Calculated properties

DFT-r2SCAN predicts that Zr5Al3C (No. 193) has a bulk modulus of 109 GPa.

DFT-r2SCAN predicts that LiAg2SbSeS3 (No. 31) has a bulk modulus of 38 GPa.